First-principles data

r2SCAN meta-GGA gives an O atom (bonded to 1 In, 1 Ga and 2 Zn at 1.87 to 2.38 Å) in amorphous indium gallium zinc oxide with an atomic ratio of In:Ga:Zn = 2:3:1 (defect-free, melt-quenched sample 4) (remark: such values missed their lab check; a learned potential made the glass) a ¹⁷O quadrupolar coupling constant C_Q of -2.65 MHz and an asymmetry ηQ of the quadrupole coupling tensor of 0.56.

HSE06 on r2SCAN geometries gives an O atom (bonded to 2 Ga and 1 Zn; 3.88 Å from the defect) at interstitial H (charge -1; as H on metal; nearest metals Ga at 1.7 Å, Ga at 1.8 Å, Ga at 2.8 Å, Ga at 3.0 Å and Ga at 3.6 Å) in Ga-Zn-O in the amorphous phase (Ga:Zn at. ratio 5:1) (remark: such values missed their lab check; a learned potential made the glass; usually not the lowest form at this charge; includes a lasting rearrangement of the glass) a ¹⁷O quadrupolar coupling constant C_Q of 5.61 MHz.

HSE06 on r2SCAN geometries predicts that an O atom (bonded to 2 In and 1 Ga; 3.09 Å from the defect) at interstitial H (charge +1; as a hydroxyl; nearest metals Ga at 2.7 Å, In at 2.7 Å, In at 2.8 Å, In at 2.9 Å and In at 3.0 Å) in amorphous indium gallium zinc oxide with an atomic ratio of In:Ga:Zn = 4:1:1 (remark: such values missed their lab check; a learned potential made the glass; includes a lasting rearrangement of the glass) has a ¹⁷O quadrupolar coupling constant C_Q of 6.01 MHz.

LAK on r2SCAN geometries predicts that an O atom (bonded to 1 In, 1 Ga and 1 Zn; 2.89 Å from the defect) (the lower in coupling of 2 such) at an O vacancy (charge 0; the missing O was bonded to 4 Zn; nearest metals Zn at 1.6 Å, Zn at 1.6 Å, Zn at 1.7 Å, Zn at 2.1 Å and Ga at 3.5 Å) in amorphous indium gallium zinc oxide with an atomic ratio of In:Ga:Zn = 5:1:6 (remark: such values missed their lab check; a learned potential made the glass) has a ¹⁷O quadrupolar coupling constant C_Q of 3.65 MHz.

HSE06 on r2SCAN geometries predicts that an O atom (bonded to 1 In and 4 Zn; to 1 In and 3 Zn without the defect; 3.80 Å from the defect) at an O vacancy (charge +2; the missing O was bonded to 2 In and 2 Zn; nearest metals In at 2.4 Å, Zn at 2.5 Å, Zn at 2.7 Å, In at 2.8 Å and Zn at 2.9 Å) in In-Zn-O in the amorphous phase (In:Zn at. ratio 1:2) (remark: such values missed their lab check; a learned potential made the glass; includes a lasting rearrangement of the glass) has a ¹⁷O quadrupolar coupling constant C_Q of -2.29 MHz.

HSE06 on r2SCAN geometries predicts that an O atom (bonded to 1 Ga and 2 Zn; 3.88 Å from the defect) at interstitial H (charge +1; as a hydroxyl; nearest metals Zn at 2.3 Å, Zn at 2.3 Å, Zn at 2.5 Å, Zn at 2.6 Å and Zn at 2.6 Å) in Ga-Zn-O in the amorphous phase (Ga:Zn at. ratio 1:5) (remark: such values missed their lab check; a learned potential made the glass) has a ¹⁷O quadrupolar coupling constant C_Q of 3.97 MHz.

HSE06 on r2SCAN geometries gives an O atom (bonded to 2 In and 2 Ga; 3.40 Å from the defect) at an O vacancy (charge 0; the missing O was bonded to 2 In and 1 Ga; nearest metals Ga at 1.6 Å, In at 2.0 Å, In at 2.6 Å, In at 3.1 Å and In at 3.4 Å) in In-Ga-O in the amorphous phase (In:Ga at. ratio 2:1) (remark: such values missed their lab check; a learned potential made the glass) a ¹⁷O quadrupolar coupling constant C_Q of 2.44 MHz.

HSE06 on r2SCAN geometries predicts that an O atom (bonded to 1 In and 2 Ga; 2.57 Å from the defect) at interstitial H (charge -1; as a hydroxyl; nearest metals Ga at 2.3 Å, Ga at 2.5 Å, In at 2.5 Å, In at 3.2 Å and In at 3.2 Å) in In-Ga-O in the amorphous phase (In:Ga at. ratio 1:1) (remark: such values missed their lab check; a learned potential made the glass; metals trap two of the electrons, and in HSE06 such forms are almost never as stable as charge +1; includes a lasting rearrangement of the glass) has a ¹⁷O quadrupolar coupling constant C_Q of 5.14 MHz.